First-principles data

r2SCAN meta-GGA predicts that MgSc3N3 [I-43m] has a magnetic moment per atom of 0.0 μB per atom.
r2SCAN+rVV10 gives RbXeF5 [Pnma] a magnetic moment per atom of 0.0 μB per atom.